Simulation summary

| compound | space group | system | theory | result |
|---|---|---|---|---|
| cubic Ba2GdReO6 (barium gadolinium rhenium oxide) | #225 | - | r2SCAN | rigidity modulus 65 GPa; modulus of elasticity 170 GPa |
| Mn3WO6 | R-3 | double counting: following, bands: pbesol, kelvin: 600 | PBEsol+DMFT at 600 K | DMFT magnetic-ion character of the band-edge states (lesser of the two edge values, 0 if there is no gap or a broad band defines it) 1 % |